compound; symmetry; functional; result
Mn3Fe2O8; C2/m; r²SCAN+U; local magnetic moment on Fe -3.39 μ_B
Mg2MnCr3S8; R-3m; r2SCAN; "local magnetic moment on Mn 3.85 μ_B; local magnetic moment on Cr 2.79 μ_B"